First-principles data

CsGaSnTe4 in P4/n by r2SCAN+rVV10 => E_hull (compound itself excluded from the hull) 26 meV atom⁻¹
ThMo6Te3Se5 in R3 by r2SCAN+rVV10 (remark: with spin-orbit coupling) => E_hull (compound itself excluded from the hull) 44 meV atom⁻¹
CaSi2Se2 in P-3m1 by r2SCAN+rVV10 => E_hull (compound itself excluded from the hull) 123 meV atom⁻¹
RbTaN2 in I-42d by DFT-r2SCAN => E_hull (compound itself excluded from the hull) -232 meV atom⁻¹
Mg4RhPd in I422 by DFT-r2SCAN => E_hull (compound itself excluded from the hull) 13 meV atom⁻¹, DOS at E_F 0.32 per eV per atom
Re4Ge2Si5 in P-4c2 by DFT-r2SCAN (remark: with spin-orbit coupling) => E_hull (compound itself excluded from the hull) 55 meV atom⁻¹
Be10O7N2 in R3m by DFT-r2SCAN => E_hull (compound itself excluded from the hull) 33 meV atom⁻¹, E_coh 6.03 eV per atom
cubic Cu3As by DFT-r2SCAN => E_hull (compound itself excluded from the hull) 7 meV atom⁻¹, DOS at E_F 0.20 per eV per atom
Pd5Au7 in C2/m by DFT-r2SCAN => E_hull (compound itself excluded from the hull) 1 meV atom⁻¹, DOS at E_F 0.26 per eV per atom
Bi2Ti2O7 in P41212 by r2SCAN+U (remark: with spin-orbit coupling) => E_hull (compound itself excluded from the hull) 31 meV atom⁻¹
CdTe3 in Cc by r2SCAN+rVV10 => E_hull (compound itself excluded from the hull) 91 meV atom⁻¹
Ga7AlSb4As4 in Pm by r2SCAN+rVV10 => E_hull (compound itself excluded from the hull) 28 meV atom⁻¹
Zr7TiNi4 in Imma by DFT-r2SCAN => E_hull (compound itself excluded from the hull) 79 meV atom⁻¹, DOS at E_F 1.14 per eV per atom
TiSn4S6 in Cc by r2SCAN+rVV10 => E_hull (compound itself excluded from the hull) 136 meV atom⁻¹
Cu2Ag6Zn3Si2 in Pmma by DFT-r2SCAN => E_hull (compound itself excluded from the hull) 70 meV atom⁻¹, DOS at E_F 0.24 per eV per atom
Sr3Ca2Pt4Zn2P6 in P-3m1 by DFT-r2SCAN => E_hull (compound itself excluded from the hull) 20 meV atom⁻¹
NaSbSeS in Cc by r2SCAN+rVV10 => E_hull (compound itself excluded from the hull) 30 meV atom⁻¹
ScW3Re in R3m by DFT-r2SCAN (remark: with spin-orbit coupling) => E_hull (compound itself excluded from the hull) 122 meV atom⁻¹
Ga3Al6Sb5As4 in Imm2 by r2SCAN+rVV10 => E_hull (compound itself excluded from the hull) 29 meV atom⁻¹
AuAlTe2 in I-42d by DFT-r2SCAN => E_hull (compound itself excluded from the hull) 43 meV atom⁻¹
Ag3Au3Ge10P12 in R3m by r2SCAN+rVV10 => E_hull (compound itself excluded from the hull) 24 meV atom⁻¹
HP-Bi2O3 in P31c by r2SCANh (remark: with spin-orbit coupling) => E_hull (compound itself excluded from the hull) 49 meV atom⁻¹
CuPS in P3_1 by r2SCAN+rVV10 => E_hull (compound itself excluded from the hull) 19 meV atom⁻¹
RbNaNb2Se4 in P-3m1 by r2SCAN+rVV10 => E_hull (compound itself excluded from the hull) 33 meV atom⁻¹